Computed values

Hg4SSeTe2 (I-42m) / PET-MAD-S 1.6 (machine-learned potential) / average volume per atom: 32 Å^3/atom